Compound & Case & Functional & Remark & Shift of the electrostatic potential in the vacuum above relative to that in the vacuum below [V] \\
\hline
PtSe2 monolayer on a polar CuBiP2Se6 monolayer & (√3×√3)R30° on (1×1) supercells, strain on the polar layer, polarization reversed from away from PtSe2 to toward PtSe2 & HSE06-D3(BJ) on r2SCAN+rVV10 geometries & not checked against measurements & 0.530 \\